DFT results

crystal  system  method  mean distance to the nearest neighbour [Å]  height between the outermost atoms [Å]  distance from a replaced site to the nearest atom of the rest of the film [Å]
PdTe  (11-20)-oriented slab, ≈10 Å thick, Pd → Ni substitution at the outermost Pd sites  DFT-PBEsol  2.586  8.091  2.469